Compound  Symmetry  experiment  Functional  Energy of formation [eV/atom]
VAu₂  #63  -  optB88-vdW  0.0
LaOs₂  #194  -  PBE  0.0
Cs₃Bi₂I₆Cl₃  #164  -  HSE06+D3  -1.3
K₄Nb₂S₁₁  #29  -  MS2  -1.0
Ba₂Cu₃O₄Cl₂  #139  -  r²SCAN+rVV10  -1.8
Cs₂HgSe₂  #55  -  B3LYP  -1.0
Tl₆SeI₄ (thallium selenide iodide)  #128  formation enthalpy -609.7 kJ/mol (298 K, EMF)  r²SCAN+D3  -0.7
antifluorite dilithium telluride  -  formation enthalpy -355.64 kJ/mol (298.15 K)  r2SCAN  -1.2
cubic barium metastannate  -  -  BLYP  -2.1
B1 silver monochloride  -  formation enthalpy -30.36 kcal/mol (298.15 K)  MACE-MPA-0 (a learned potential that was trained on PBE), at its own relaxed structure and not DFT's  -0.4
EuMg2Sb2  P-3m1  -  r²SCAN+D4  -0.9
Li2O  Fm-3m  formation enthalpy -142.6 kcal/mol (anti-fluorite, 298 K)  RPBE  -1.7
yttrium hypocarbide electride  -  -  r²SCANh  -0.4
trogtalite (cobalt diselenide)  -  formation enthalpy -105.5 kJ/mol (298.15 K, selected mean of calorimetric and electrochemical cell values)  LAK  -0.3
RuIn₃  #136  -  HSE06  -0.3
CdCl2-type NiCl2  R-3m  formation enthalpy -305.3 kJ/mol (298 K)  rev-vdW-DF2  -0.8
Tl2TeBr6  P4/mnc  -  PBEsol  -0.6
Nb5Ge3  I4/mcm  -  LAK  -0.5
(NH₄)₆Sb₄(SO₄)₃F₁₂  #143  -  r²SCAN0  -1.3
defect pyrochlore silver metaantimonate  -  -  rVV10  -1.1
bütschliite K₂Ca(CO₃)₂  -  -  HSE06+D3  -2.2
SrBi2O6  P-31m  -  revPBE  -1.2
defect chalcopyrite HgIn2Te4  I-4  -  PBE0  -0.4
olivine-type Tm₂ZnS₄  -  -  PBEsol  -1.7
tetragonal zinc(II) fluoride  -  formation enthalpy -764.4 kJ/mol (298 K, fluorine bomb calorimetry)  LDA  -2.5
1T-ZrS2  P-3m1  formation enthalpy -138 kcal/mol (298 K)  PET-OMat (a learned potential that was trained on PBE), at its own relaxed structure and not DFT's  -1.5
Ba₂BiInS₅  #36  -  r²SCAN, corrected for spin-orbit coupling  -1.5
hexagonal Mn₅Si₃  -  formation enthalpy -48 kcal/mol, or -0.26 eV/atom (D88, 298 K)  HSE06  -0.1
KEuPSe₄  #11  -  HSE06+D3  -1.2
half-Heusler MnNiSb  F-43m  -  r²SCAN+D4  -0.4
rutile tin(IV) oxide  -  formation enthalpy -138.8 kcal/mol (rutile)  LDA  -2.0
HoIr  #221  formation enthalpy -161 kJ/mol (298 K, high temperature calorimetry)  B3LYP  -1.2